Computed values

peroxide defect formed by hole self-trapping (charge state +2) in amorphous In-Ga-Zn-O (In:Ga:Zn = 3:1:1), on atoms within a few Å of an O site at the top of the valence band, originally bonded to Zn at 1.93 Å, In at 2.15 Å, In at 2.22 Å, In at 2.26 Å, Fermi level at the conduction band minimum, against the perfect film / HSE06 (remark: a learned potential made the glass; not checked against measurements, and a related check on crystals missed; one site in one model) / energy required to form the defect in charge state +2: 2.79 eV
AlN(0001) with every outermost Al singly capped (OH:H₂O = 3:1), etch step *Al + *OH + HF(g) → *Al-F + H2O(g) (HF turning OH into H2O), 1.00 nm² cell / transition-state theory on ωB97M-V//r²SCAN+rVV10 (remark: not checked against measurements; the polar slab has an unscreened field; the surface is metastable, as it has a lower form) / log10 of the rate per empty site in s⁻¹ for gas-phase reactant at 1 Torr crossing the barrier at 250 °C: 2.5 / log10 of the rate per empty site in s⁻¹ for gas-phase reactant at 1 Torr crossing the barrier at 600 °C: 2.1
an extra O atom in amorphous Ir45Ta55, mean over cells, no tunneling / PBEsol + harmonic transition-state theory on rescaled r²SCAN geometries and vibrations (remark: not checked against measurements; a site's energy may be too low, if the glass itself settled; for H in metallic glasses such barriers are mostly above the measured ones; a learned potential made the glass; may be off by several orders of magnitude) / diffusion coefficient at 25 °C as log₁₀(D/(m²/s)): -40.3 / diffusion coefficient at 100 °C as log₁₀(D/(m²/s)): -33.5 / diffusion coefficient at 400 °C as log₁₀(D/(m²/s)): -21.5
MoS₂ (moly disulfide), S knock-on, 2H polytype, bonded to 3 Mo, 150-atom cell at 0 K, at r2SCAN+rVV10's lattice, kicked about 3° off [000-1], 128° from pointing at a bonded neighbour, on a line that passes 0.2 Å from the Mo atom 4.7 Å ahead, one trajectory after a recoil of 8.29 eV / PBEsol on r²SCAN geometries (remark: not checked against measurements) / stored energy of the relaxed damage: 5.63 eV
amorphous InGaZnO_x (In/Ga/Zn molar ratio 1/3/2), O atom (bonded to 2 Ga and 1 Zn; 3.60 Å from the defect) at interstitial H (charge +1; as a hydroxyl; nearest metals Ga at 2.4 Å, Ga at 2.5 Å, Ga at 2.5 Å, Ga at 2.7 Å and In at 3.2 Å) / r2SCAN (remark: not checked against measurements; a learned potential made the glass; without the cell's charged background, about 0.2 eV higher per unit of positive charge; with the core hole its sign may differ) / initial-state oxygen 1s core-electron binding energy minus its mean value in the film without defects: 0.21 eV / initial-state O 1s core-level shift (CLS) from the same atom's binding energy in the pristine structure: 0.22 eV
formation of NiH(OH)Cl₂ from NiCl₂ and H₂O by gas-phase oxidative addition / PBE0-D3(BJ)//ωB97X-D3(BJ) (remark: the same calculation in ωB97M-V missed its lab check on transition metals' reaction enthalpies; spin-contaminated; a species has a lower, rearranged form) / ΔH_rxn at 298 K: 269.1 kJ/mol
(111) surface of CaF₂, ligand transfer F* + AlCl(CH3)2 → Cl* + AlF(CH3)2, which hands Cl to a top Ca atom (originally bonded to 7 F), 1.52 nm² cell / transition-state theory on rev-vdW-DF2//r²SCAN+rVV10 (remark: r2SCAN+rVV10 missed its lab check on barriers; a higher saddle may lie on the way; a lower path may exist; the products lie above the transition state) / log10 of the rate per empty site in s⁻¹ for gas-phase reactant at 1 Torr crossing the barrier at 350 °C: 4.0 / log10 k (k in s⁻¹) at 150 °C, starting from the adsorbed state: 2.4 / log10 k (k in s⁻¹) at 250 °C, starting from the adsorbed state: 4.4 / log10 k (k in s⁻¹) at 350 °C, starting from the adsorbed state: 5.7
alpha-gallium sesquioxide (No. 167), H dopant on an O site (H_O), charge +1, no free-carrier scattering, 1e20 defects/cm³, averaged over directions / HSE06 (partly with r²SCAN force constants) + T-matrix and Boltzmann transport (remark: the same calculation in r2SCAN missed its lab check on dopants that give free carriers; the defect's scattering is probably a little low) / lattice thermal conductivity at room temperature with a boundary scattering length of 20 nm: 5.41 W/(m·K) / lattice thermal conductivity at room temperature with a boundary scattering length of 100 nm: 8.10 W/(m·K) / lattice thermal conductivity at room temperature with a boundary scattering length of 1000 nm: 11.6 W/(m·K)
CH₃C(O)NCH₂(ads) on Ru(0001) / detailed balance with unit sticking on RPBE//rev-vdW-DF2 (remark: the same calculation in rev-vdW-DF2 missed its lab check on binding energies) / desorption rate constant at 200 °C, log10(k/s⁻¹): 3.4 / desorption rate constant at 300 °C, log10(k/s⁻¹): 6.1 / desorption rate constant at 400 °C, log10(k/s⁻¹): 8.0
4H-carborundum (No. 186), N at an interstitial site (Nᵢ), net spin 0 μB at charge +1 and 1 μB at charge 0 / HSE06 + one-dimensional multiphonon theory (remark: depends on where the coupling is taken; such values missed their lab check badly, and real capture can be far faster) / hole capture cross-section σp at room temperature via direct multiphonon emission, defect charge q = 0 before capture: 1.4e-16 cm² / hole capture cross-section σp at 150 K via direct multiphonon emission, defect charge q = 0 before capture: 1.8e-16 cm² / hole capture cross-section σp at 450 K via direct multiphonon emission, defect charge q = 0 before capture: 1.5e-16 cm² / hole capture coefficient Cp at room temperature by direct multiphonon capture, initial charge state 0: 1.3e-09 cm³/s / thermal activation energy of σp near 300 K, hole capture by the defect in charge state 0: 0.00 eV
Si–C bond scission by water in the low-k SiOCH cluster model Si(OH)F₂–CH₃ under aqueous conditions, 3 further explicit waters, in pure water, associative path / ωB97M-V/SMD//B3LYP-D4 (remark: this method missed its lab check) / ΔEel(separated reactants → reactant complex): -27.3 kJ/mol / electronic energy of the first transition state (Si-O bond formation) relative to the separated reactants: -4.0 kJ/mol / Eel(adduct intermediate) − Eel(separated reactants): -16.6 kJ/mol / electronic energy of transition state 2, where the silicon–carbon bond breaks and 2 hydrogen transfers occur, relative to infinitely separated reactants: 118.9 kJ/mol / electronic energy of the product complex relative to the isolated reactants: -107.2 kJ/mol
cubic RhAl (rhodium aluminide) (No. 221), free-standing (100) slab, 3.13 nm thick,, 21 atomic layers, both faces Al-terminated, 300 K, current along [010] / r2SCAN (remark: not checked against measurements; magnetic here, unlike the bulk, perhaps spuriously) / ballistic conductance per unit width: 20.7 G₀/nm / ballistic electrical conductance divided by cross-section area: 0.512 ×10¹⁵ S/m² / ballistic conductance per unit area relative to bulk: 1.09 / σ/σ_bulk (same constant τ): 0.934 / percentage of ballistic conductance from the spin channel that dominates transport: 50 %
bare W(110) surface, reaction [C5H14NSi]* + HfCp2Me2 → Me* + [C5H14NSi]Hf(C5H5)2Me* (HfCp2Me2 = bis(cyclopentadienyl)dimethylhafnium) at a full inhibitor layer of (dimethylamino)trimethylsilane (bound by SiMe3(NMe2) → SiC5H14N* + ½ H2; 2.0 per nm²), 1.48 nm² cell, gas at 10 Pa / transition-state theory on optB88-vdW//r²SCAN+rVV10 (remark: not checked against measurements; from a constrained structure, not a true saddle; with estimated vibrations) / Arrhenius activation energy of the reaction from the adsorbed state at 250 °C: 1.89 eV / log10 of the forward rate constant from the adsorbed state (s⁻¹) at 250 °C: -8.2 / log10 of forward reaction events per site per second at 250 °C, disregarding the reverse reaction: -15.1
amorphous In-Zn-O with In:Zn = 1:3, Zn atom (bonded to 4 O; 3.99 Å from the defect) (the lower in coupling of 2 such) at an O vacancy holding one H (charge -1; as H on metal; the missing O was bonded to 1 In and 3 Zn; nearest metals Zn at 1.5 Å, Zn at 1.7 Å, Zn at 1.8 Å, Zn at 2.6 Å and Zn at 2.9 Å) / HSE06 on r²SCAN geometries (remark: such values missed their lab check; a learned potential made the glass; metals trap two of the electrons, and in HSE06 such forms are almost never as stable as charge +1) / ⁶⁷Zn NQCC (C_Q): -21.5 MHz
monoclinic HfO2 (P21/c), interstitial Ru, net spin 1 μB at charge +3 and 2 μB at charge +2 / HSE06 (remark: the spin is unsure) / mass-weighted lattice relaxation ΔQ between the +3 and +2 charge states: 4.06 amu^½ Å / largest single-atom relaxation between charge states +3 and +2: 0.48 angstrom
Ir_2 on α-cristobalite SiO₂(101) with 4.9 F/nm², unreacted with the surface / HSE06+D3(BJ)//r²SCAN+rVV10 (remark: the same calculation in r2SCAN+rVV10 missed its lab check; rests on an intact structure that is metastable against reacting with the surface) / energy of the heaped or upright form less the flat-lying form: 0.08 eV
aqueous-phase reaction C₃H₄O₄ = C₃H₃O₄⁻ + H⁺, ligand, in any protonation state: malonate / r²SCAN-D4/SMD//B3LYP-D4 with no outer waters and a literature proton hydration energy (remark: the same calculation in ωB97M-V/SMD missed its lab check; the method's mean absolute error on like measurements is 3.4 log units) / dissociation constant (pKa, 25 °C): -0.3
adsorbed NH₂ on silicon-terminated MoSi₂(101̄1) (hexagonal polymorph) / r²SCAN+rVV10//rev-vdW-DF2 (remark: the same calculation in rev-vdW-DF2 missed its lab check) / formation energy ΔEf with respect to gaseous NH₃ and H₂: -1.40 eV
amorphous In-Ga-Zn oxide (In:Ga:Zn = 1:1:2), O atom (bonded to 1 In, 1 Ga and 1 Zn; 2.94 Å from the defect) at interstitial H (charge -1; as a hydroxyl; nearest metals Ga at 2.5 Å, Zn at 2.8 Å, In at 2.9 Å, Ga at 3.0 Å and Zn at 3.3 Å) / LAK on r²SCAN geometries (remark: such values missed their lab check; a learned potential made the glass; metals trap two of the electrons, and in HSE06 such forms are almost never as stable as charge +1; includes a lasting rearrangement of the glass) / ¹⁷O quadrupole coupling C_Q (eQV_zz/h): 5.10 MHz
amorphous In-Ga-Zn oxide (In:Ga:Zn = 4:2:3), O atom (bonded to 3 In and 1 Zn; 2.14 Å from the defect) at interstitial H (charge -1; as a hydroxyl; nearest metals Zn at 2.3 Å, Zn at 2.3 Å, Zn at 2.5 Å, In at 2.7 Å and In at 3.1 Å) / r2SCAN (remark: not checked against measurements; a learned potential made the glass; it may ionize in a larger cell; metals trap two of the electrons, and in HSE06 such forms are almost never as stable as charge +1; without the cell's charged background, about 0.2 eV higher per unit of positive charge; with the core hole its sign may differ) / initial-state oxygen 1s core-electron binding energy minus its mean value in the film without defects: -0.38 eV / initial-state O 1s core-level shift (CLS) from the same atom's binding energy in the pristine structure: -0.17 eV
the aqueous cleavage of the Ge-H bond of Ge(GeH3)2F-H (a cluster model of germanium) by HF, 3 further explicit waters, etchant at 1 mol/L, associative path / B3LYP-D4/C-PCM (remark: this method missed its lab check; ωB97M-V's barriers for Ge and SiGe are far above those from measured etch rates) / free energy difference at 25 °C between the two points that fix the ωB97M-V barrier (upper minus lower): 122.7 kJ/mol
S at the Σ5 (210)[001] symmetric tilt grain boundary of Cu (fcc), substituting for Cu, 3.5 solute atoms per nm² / r2SCAN / nearest-neighbour S–Cu spacing (minimum): 2.24 angstrom / Bader charge qB of the S impurity: -0.81 e / extra boundary-normal displacement of the grains compared with the clean boundary (positive = expansion): 0.07 angstrom
gas-phase ion-pair formation e⁻ + ScCp → Sc⁺ + Cp⁻ + e⁻ / B2GP-PLYP-D3(BJ)//ωB97X-D3(BJ) (remark: not checked against measurements) / thermochemical reaction threshold ΔE(0 K): 8.17 eV
amorphous InGaZnO₄ quenched at 3 K/ps, Zn atom (bonded to 4 O and 1 H; to 4 O without the defect; 2.16 Å from the defect) at an O vacancy holding one H (charge -1; as H on metal; the missing O was bonded to 2 In, 1 Ga and 1 Zn; nearest metals Zn at 1.7 Å, Ga at 1.7 Å, In at 2.0 Å, In at 2.3 Å and Zn at 3.2 Å) / r2SCAN (remark: such values missed their lab check; a learned potential made the glass; it may ionize in a larger cell; metals trap two of the electrons, and in HSE06 such forms are almost never as stable as charge +1) / ⁶⁷Zn NQCC (C_Q): -19.1 MHz / quadrupole asymmetry parameter η: 0.33
atomic Br adsorbed on bare cubic TaN(100), distorted, coverage 0.65 per nm² / RPBE (remark: the thin slab distorts; the surface is metastable, as it has a lower form) / shortest bond from adsorbate Br to surface Ta: 2.61 angstrom
diamond cubic elemental silicon, Fe–H defect pair (Feᵢ–Hᵢ), net spin 2 μB at charge +1 and 3 μB at charge 0, in a metastable form at charge 0 / HISS / mass-weighted lattice relaxation ΔQ between the +1 and 0 charge states: 2.59 amu^½ Å / largest single-atom relaxation between charge states +1 and 0: 0.75 angstrom
Mo Σ7 (321)[1̄11] symmetric tilt GB (bcc) containing Al, one solute atom per 0.93 nm² / PBEsol (remark: only its sign in r2SCAN was checked against measurements) / Rice-Wang ΔW_sep per solute, most favorable free-surface site on either side of the fracture (< 0 embrittling): -0.62 eV
GaN(101̄0) slab with 6.1 HF per nm² adsorbed on its originally bare surface, removal of one surface atom as GaF3(g), 0.99 nm² cell / RPBE//r²SCAN+rVV10 (remark: not checked against measurements; an upper bound) / lowest-energy removal cost among the sites examined, any ligands taken off the surface: 5.39 eV
orthorhombic Mg₂Hg (No. 62), r2SCAN structure, axes b < a < c / HSE06 + Boltzmann transport with a constant mean free path (remark: the same calculation in r2SCAN missed its lab check; the mean Hall coefficient's sign depends on the scattering that is assumed) / ordinary Hall effect (OHE) coefficient in a weak a-axis magnetic field at 295 K (negative for electrons): 0.624 ×10⁻¹⁰ m³/C / weak-field ordinary Hall coefficient at 295 K with the magnetic field along the b axis: -2.66 ×10⁻¹⁰ m³/C / initial slope dρ_H/dB of the ordinary Hall resistivity at 295 K for B ∥ c (negative if electron-like): 0.541 ×10⁻¹⁰ m³/C / orientationally averaged weak-field ordinary Hall coefficient at 295 K: -0.498 ×10⁻¹⁰ m³/C
Ti₂CS MAX phase, r2SCAN structure / PBEsol / mean Fermi velocity vF: 4.32 ×10⁵ m/s
the reaction Si2Cl6* → SiCl2SiCl3* + Cl* on Si-terminated C54-TiSi2(111) / RPBE//rev-vdW-DF2 / Ea,app (from the gas-phase reactant): 1.27 eV
the gas-phase dissociation Hf(O)H → HfO + H / r²SCAN-D4//ωB97X-D3(BJ) (remark: not checked against measurements) / bond strength (BDE, 0 K): 2.66 eV